Simulation summary

* SnSiO4 (P-421m), (100) surface, 8.9 Å film: HSE06@PBE computed minimum direct band gap 3.673 eV
* rhombohedral NaNbO3 (R3c): r2SCAN highest Gamma-point phonon wavenumber of the calculated cell 916.2 cm-1
* rutile-type CrO2(001) slab, 5.8 Å thin film: PBEsol γ_surf 1.42 J/m²
* tetragonal PdPb2(101) slab (I4/mcm), 9.1 Å thin film: LDA work function Φ 4.04 eV
* monoclinic Co2SbAsS2 (P21): PW91 computed band-gap energy 0.50 eV
* CaMgO4 (P21/c), (001) surface, 7.7 Å film: HSE06@PBE ionization potential (IP) 5.96 eV
* half-Heusler HfNiSi(110) slab, 4.0 Å thin film: PBEsol E_vac − E_CBM 3.74 eV
* rhombohedral LiAgTa2O6 (R3), tin at the tantalum position (site 1 of 2), sublattice concentration 1/8: r2SCAN total spin moment ms of the cell 1 Bohr magnetons, highest spin moment of any atom 0.157 Bohr magnetons
* WZ AlAs(11-20) slab, 10.1 Å thin film: r2SCAN computed band-gap energy 1.91 eV; vs expt.: bulk AlAs (zincblende, F-43m): band gap 2.15 eV (300 K, indirect)
* In3Ga2AsSb4 (Cm): LDA heat of formation -0.12 eV atom⁻¹
* PbCdTe2 (R-3m), neutral Pb interstitial, 28-atom cell, from the pure elements: LDA (remark: doubtful: it includes the strain energy of another functional's geometry) formation energy 0.32 eV
* trigonal SnPt2Te6 (P-3m1), neutral platinum-on-tellurium antisite (site 2 of 3), 36-atom supercell, referenced to the pure elements: PET-MAD-S 1.6 (machine-learned potential) formation energy 1.03 eV
* 3C-SiC(110) slab (F-43m), 9.2-Å-thick slab passivated with hydrogen: rVV10 E_vac − E_CBM 3.07 eV
* trigonal YScAlN3 (P3m1), neutral yttrium-on-scandium antisite, 24-atom supercell, referenced to the pure elements: PBE formation energy 0.81 eV
* orthorhombic Ba2SnPbHf4O12 (Pmm2): PBE effective mass of electrons 1.02 mₑ
* tetragonal Si3C2Ge(100) slab (I-4m2), 8.2 Å thin film: PBEsol avg. NN distance rNN 1.951 Å, distance between the top and bottom atomic planes of the slab 8.081 Å, separation of the closest pair of atoms 1.808 Å
* Bi2Se (I41/amd), C substituting for Se, 1 in 8: PBEsol lattice constant a 8.113 Å, lattice constant c 5.519 Å, average of the 4 shortest interatomic distances from the doping site 2.338 Å, relative change in mean atomic volume -3.197 %
* orthorhombic Ba2GeSi (Amm2), neutral barium self-interstitial, 28-atom simulation cell: PBEsol maximum displacement of a host atom from its unrelaxed position 0.469 Å
* cubic AuBe (P213), neutral vacant gold site, 32-atom simulation cell: r2SCAN mean outward displacement of first-shell atoms from the defect site -0.006 Å, maximum displacement of a host atom from its unrelaxed position 0.156 Å
* R8 Si, neutral lattice vacancy (site 1 of 2), 32-atom supercell, referenced to the pure elements: r2SCAN (remark: doubtful: it includes the strain energy of another functional's geometry) formation energy 3.01 eV
* 3R-MoS2: HSE06@PBE computed band-gap energy 1.24 eV
* TaNbCN (P3m1), neutral C-on-N antisite, 36-atom cell: PBE mean density of states in a window of roughly ±0.4 eV centred on EF 0.543 states/eV per atom
* Hf6NiSb2 (P31m), neutral Sb vacancy, 27-atom cell: PBE mean density of states in a window of roughly ±0.4 eV centred on EF 0.828 states/eV per atom
* monoclinic SnGeSi3 (Cm), antimony at the tin position (next to 4 Si), sublattice concentration 1/6: PET-OMAD-S (machine-learned potential) substitutional energy 0.43 eV
* rhombohedral NaH6TeO6F (R3), neutral vacant hydrogen site (site 1 of 2), 30-atom supercell, referenced to the pure elements: LDA (remark: doubtful: it includes the strain energy of another functional's geometry) formation energy 3.70 eV
* monoclinic Sn2SSe3 (Pc): r2SCAN (remark: doubtful: it includes the strain energy of another functional's geometry) heat of formation -0.44 eV atom⁻¹
* monoclinic BaPSe3(010) slab (P21/c), 4.1 Å thin film: PBE γ_surf 0.36 J/m²
* tetragonal LaAlO3(100) slab (I4/mcm), 8.1 Å thin film: LDA ionization potential (IP) 6.46 eV
* monoclinic B3AlP2As2(010) slab (Cm), 3.4 Å thin film: HSE06+D3(BJ) ionization potential (IP) 5.92 eV
* trigonal Al3As2Sb (P3m1), neutral vacant arsenic site (site 1 of 4), 36-atom simulation cell: PBE mean outward displacement of first-shell atoms from the defect site -0.232 Å, maximum displacement of a host atom from its unrelaxed position 0.497 Å
* PtS (P42/mmc), (101) surface, 18.1 Å film: HSE06 ionization potential (IP) 6.12 eV
* monoclinic TaMnGe4(100) slab (C2/m), 4.1 Å thin film: PET-OMat-S (machine-learned potential) γ_surf 0.89 J/m²